crystal, symmetry, case, functional, remark, ω_max(Γ) [1/cm]
Cd2 Ru1 Zr3, P4/mmm, lattice parameters set to Ti3RuCd2 values, r2SCAN, without LO-TO splitting, 262